Task: estimate the PET-OMAD-S (machine-learned potential) result for Ba4IPTe2 (space group No. 139).
Answer: elastic tensor component C44 8.96 GPa, Hill-averaged Poisson ratio 0.270, speed of sound (longitudinal, polycrystalline) 3.100 km/s, polycrystalline shear wave velocity 1.740 km/s and elastic Debye temperature θD 167.8 K

Task: estimate the HISS result for Ag2ScZn (space group No. 225).
Answer: elastic tensor component C44 47.80 GPa and Hill-averaged Poisson ratio 0.368

Task: estimate the MACE-MPA-0 (machine-learned potential) result for LiSc8ZnZr2 (space group No. 139).
Answer: elastic tensor component C44 46.36 GPa, Hill-averaged Poisson ratio 0.237, speed of sound (longitudinal, polycrystalline) 4.979 km/s, polycrystalline shear wave velocity 2.924 km/s and elastic Debye temperature θD 341.2 K

Task: estimate the PBEsol result for AgAuRb2Te2 (space group No. 187).
Answer: elastic tensor component C44 11.37 GPa, Hill-averaged Poisson ratio 0.281, speed of sound (longitudinal, polycrystalline) 2.846 km/s, polycrystalline shear wave velocity 1.572 km/s and elastic Debye temperature θD 162.4 K

Q: What does PET-OMAD-S (machine-learned potential) give for CdZn5S5Se (space group P3m1)?
A: The elastic tensor component C44 is 24.31 GPa, the Hill-averaged Poisson ratio is 0.318, the speed of sound (longitudinal, polycrystalline) is 4.871 km/s, the polycrystalline shear wave velocity is 2.517 km/s and the elastic Debye temperature θD is 306.0 K.

Q: What does SevenNet-l3i5 (machine-learned potential) give for FeIrNi (space group No. 107) (remark: doubtful: it relaxed to a cell whose proportions differ from the given one's by over 8%)?
A: The elastic tensor component C44 is 109.8 GPa, the Hill-averaged Poisson ratio is 0.314, the speed of sound (longitudinal, polycrystalline) is 4.738 km/s, the polycrystalline shear wave velocity is 2.467 km/s and the elastic Debye temperature θD is 358.1 K.

Task: estimate the MACE-MPA-0 (machine-learned potential) result for ordered Cd0.8Hg0.2O (space group No. 87).
Answer: elastic tensor component C44 38.71 GPa, Hill-averaged Poisson ratio 0.374, speed of sound (longitudinal, polycrystalline) 4.325 km/s, polycrystalline shear wave velocity 1.939 km/s and elastic Debye temperature θD 270.6 K

Task: estimate the PET-OMat-S (machine-learned potential) result for CuRh2Zr (space group No. 123).
Answer: elastic tensor component C44 92.07 GPa, Hill-averaged Poisson ratio 0.316, speed of sound (longitudinal, polycrystalline) 5.259 km/s, polycrystalline shear wave velocity 2.727 km/s and elastic Debye temperature θD 368.0 K

Task: estimate the PET-OMAD-S (machine-learned potential) result for CSScY (space group No. 187).
Answer: elastic tensor component C44 86.24 GPa, Hill-averaged Poisson ratio 0.214, speed of sound (longitudinal, polycrystalline) 7.100 km/s, polycrystalline shear wave velocity 4.281 km/s and elastic Debye temperature θD 551.2 K

Q: What does PET-OMAD-S (machine-learned potential) give for RbRhS2 (space group No. 164)?
A: The elastic tensor component C44 is 30.41 GPa, the Hill-averaged Poisson ratio is 0.281, the speed of sound (longitudinal, polycrystalline) is 4.833 km/s, the polycrystalline shear wave velocity is 2.665 km/s and the elastic Debye temperature θD is 321.7 K.

Task: estimate the PET-OMat-S (machine-learned potential) result for Mo4NbW (space group No. 164).
Answer: elastic tensor component C44 121.1 GPa, Hill-averaged Poisson ratio 0.313, speed of sound (longitudinal, polycrystalline) 5.838 km/s, polycrystalline shear wave velocity 3.047 km/s and elastic Debye temperature θD 400.9 K

Q: What does MACE-MPA-0 (machine-learned potential) give for CZr3 (space group No. 167)?
A: The elastic tensor component C44 is 43.83 GPa, the Hill-averaged Poisson ratio is 0.344, the speed of sound (longitudinal, polycrystalline) is 5.336 km/s, the polycrystalline shear wave velocity is 2.602 km/s and the elastic Debye temperature θD is 326.9 K.